r2SCAN on r2SCAN+rVV10 geometries gives a C atom (bonded to H, C and Co, and to 2 Rh of the surface) of intact adsorbed dicobalt hexacarbonyl tert-butylacetylene on bare Rh(111) surface (adsorption density 1.01 nm⁻²) (remark: partly dissociated, with a bond stretched by over 18%; at best metastable, as a reacted form is lower) an atoms-in-molecules (AIM) charge on C in the ground state of -0.37 e, a C Bader charge (core-hole state, incl. hole charge) of -1.14 e and an increase in the adsorbate's Bader electron population with the core hole (an overestimate of the charge transfer) of 1.08. r2SCAN meta-GGA gives a Sc_Si-H_i pair in 4H-SiC (4H structure, charge state -2, at the silicon site coordinated by 4 carbon atoms at 1.88 to 1.89 Å) a q_Bader(C) for one atom 3.5 Å from the defect center of -2.73 e, a q_Bader(Si) for one atom 3.9 Å from the defect center of 2.73 e and a q_Bader(C) for one atom 4.2 Å from the defect center of -2.73 e. r2SCAN on r2SCAN+rVV10 geometries gives a C atom (bonded to 3 H and C; C-C 1.52 Å) of intact adsorbed Ru(EtCp)2 on amorphous HfO2 with a surface fluorine density of 6.7 nm⁻² (adsorption density 0.84 nm⁻²) (remark: one small patch, and a learned potential made the glass; the surface is metastable, as it has a lower form) an atoms-in-molecules (AIM) charge on C in the ground state of 0.03 e, a C Bader charge (core-hole state, incl. hole charge) of -1.09 e and an increase in the adsorbate's Bader electron population with the core hole (an overestimate of the charge transfer) of 0.06. r2SCAN on r2SCAN+rVV10 geometries gives a C atom (bonded to 3 H and C; one of 4 alike) of intact adsorbed Hf(OEt)4 on amorphous SiO2 with 4.1 Si-CH3 per nm² (coverage 0.34 per nm²) (remark: one small patch, and a learned potential made the glass) an atoms-in-molecules (AIM) charge on C in the ground state of 0.01 e, a C Bader charge (core-hole state, incl. hole charge) of -1.10 e, an increase in the adsorbate's Bader electron population with the core hole (an overestimate of the charge transfer) of 0.04 and a max–min spread in initial-state C 1s chemical shifts among like atoms of 0.08 eV.